Calculated properties

When the substitutional Ti-P pair (both on Ru sites) in elemental ruthenium (P6₃/mmc) (supercell with 96 lattice sites) is calculated with r²SCAN (remark: not checked against measurements; the interaction reaches far, so further shells and periodic images may matter; only an order of magnitude, with no vibrational entropy), the log10 of the equilibrium association constant K = [XY]/([X][Y]) in dilute solution at 100 °C (pair and free-solute concentrations per host atom) is 3.8 and the log10 of the equilibrium association constant K = [XY]/([X][Y]) in dilute solution at 400 °C (pair and free-solute concentrations per host atom) is 2.5.

We ran r²SCAN on the Mn-O pair (Mn on Cu's site and interstitial O) in Cu (Fm-3m) (108-site supercell) (remark: not checked against measurements; only an order of magnitude, with no vibrational entropy) and found that its log10 of the equilibrium association constant K = [XY]/([X][Y]) in dilute solution at 100 °C (pair and free-solute concentrations per host atom) is 7.2 and its log10 of the equilibrium association constant K = [XY]/([X][Y]) in dilute solution at 400 °C (pair and free-solute concentrations per host atom) is 4.4.

When the Cu-C pair (Cu on Co's site and interstitial C) in Co (Fm-3m) (108-site supercell) is calculated with r²SCAN (remark: not checked against measurements; r2SCAN overstates cobalt's moment; only an order of magnitude, with no vibrational entropy), the log10 of the equilibrium association constant K = [XY]/([X][Y]) in dilute solution at 100 °C (pair and free-solute concentrations per host atom) is 2.1 and the log10 of the equilibrium association constant K = [XY]/([X][Y]) in dilute solution at 400 °C (pair and free-solute concentrations per host atom) is 1.8.